Computed values

BLYP gives PbVO2S [P4/mmm] (pressurized to 6 GPa) a net magnetic moment μ of 0.20 μB per atom.

WC gives a sheet of MnSb2Se2Te2 a net magnetic moment μ of 0.71 μB per atom.

PBE+U predicts that W2Fe4O9 [P-3c1] has a net magnetic moment μ of 0.93 μB per atom.

LDA predicts that Co3SSe2 [P4/nmm] has a net magnetic moment μ of 0.00 μB per atom.